Simulation summary

Task: estimate the PBEsol+D3(BJ) result for gamma-P₃N₅ in Imm2 (-1.2% biaxial strain in the (001) plane).
Answer: conduction-band effective mass 0.94 m₀

Task: estimate the DFT-PBE result for rhombohedral ordered AlAs₀.₅P₀.₅ in R3m.
Answer: conduction-band effective mass 0.33 m₀

Q: What does DFT-PBE give for monoclinic Ga₂AlN₃ in Cm (-4.5% biaxial strain in the (100) plane)?
A: The conduction-band effective mass is 0.23 m₀.

Task: estimate the WC result for PbSiO3 in Pm-3m.
Answer: conduction-band effective mass 0.29 m₀

Q: What does DFT (r2SCAN) give for trigonal ScCuS₂ in P3m1?
A: The conduction-band effective mass is 0.82 m₀.

Task: estimate the PBE+D3(BJ) result for trigonal SiSSe in P3m1.
Answer: conduction-band effective mass 0.32 m₀

Task: estimate the vdW-DF-C09 result for Al4Se3S in P3m1.
Answer: conduction-band effective mass 0.77 m₀

Q: What does DFT-PBEsol give for Ta3VO10 in Pm (remark: doubtful)?
A: The conduction-band effective mass is 2.93 m₀.

Task: estimate the PBE+D3(BJ) result for rhombohedral Na₂BiSbO₆ in R3 (-0.5% biaxial strain in the (0001) plane).
Answer: conduction-band effective mass 0.43 m₀

Q: What does GFN1-xTB (tight binding) give for trigonal WSSe in P3̄m1?
A: The conduction-band effective mass is 0.69 m₀.

Task: estimate the DFT-PBEsol result for monoclinic OsRu₃As₈ in C2/m.
Answer: conduction-band effective mass 0.73 m₀

Task: estimate the rSCAN result for cubic CdTe₂ in Pa3̄.
Answer: conduction-band effective mass 0.29 m₀